Within r2SCAN meta-GGA, MnCoSi2 (P21, No. 4) is found to have a calculated band gap Eg of 0.00 eV.
Within r2SCAN meta-GGA, BaMg5Ga3 (Cmcm, No. 63) is found to have a bulk modulus of 41 GPa.
Within r²SCAN+U+rVV10, Li7W5O16 (Cm, No. 8) is found to have a formation energy from the elements of -2.19 eV atom⁻¹.
Within r2SCAN meta-GGA, WNiB2 (Pnma, No. 62) is found to have a net spin moment of 0.00 Bohr magnetons per atom.